Q: What does r²SCAN give for Fe3 Ge1 Mn2 (11-21) [P6_3/mmc, No. 194]?
A: The surface energy is 1.78 J/m2.

Task: estimate the r²SCAN+rVV10 result for Cd4 Mn1 Te5 (1 3 2) [I-4, No. 82].
Answer: surface energy 0.40 J/m2

Task: estimate the r²SCAN result for Ge5 Li3 Sr2 (0 2 1) [Ibam, No. 72].
Answer: surface energy 0.66 J/m2

Q: What does r²SCAN+rVV10 give for Cl6 Mg1 (1 0 0) [C2/m, No. 12]?
A: The surface energy is 0.23 J/m2.

Task: estimate the r²SCAN+rVV10 result for Al2 Sr1 Te4 (1 0 0) [I422, No. 97].
Answer: surface energy 0.30 J/m2

Task: estimate the r²SCAN+rVV10 result for Be1 Cd1 S2 (0 1 0) [Pna2_1, No. 33].
Answer: surface energy 0.62 J/m2

Q: What does r²SCAN give for the (111) surface of TaBe [Cmcm]?
A: The surface energy is 2.95 J/m2.

Task: estimate the r²SCAN result for Al1 Hf6 N3 (3 0 -1) [P2_1/m, No. 11].
Answer: surface energy 1.77 J/m2